Calculated properties

At the DD-RSH-CAM level, Nb_Si in 4H-silicon carbide (lattice site of multiplicity 2 and Wyckoff letter a, bonded to 4 C, bond lengths averaging 1.88 Å) shows a dNN(Nb–C) at q = +1 of 2.01 Å, a niobium displacement from the lattice site in the +1 charge state of 0.05 Å, a dNN(Nb–C) at q = 0 of 2.03 Å, a niobium displacement from the lattice site in the 0 charge state of 0.16 Å, a dNN(Nb–C) at q = -1 of 2.07 Å and a niobium displacement from the lattice site in the -1 charge state of 0.27 Å.